Simulation summary

crystal  symmetry  system  method  volume [Å³/atom]
Co₄Ni₄Si₃Ge  Pm  uniaxial strain ∥ [010]: +2%  PBE  11.1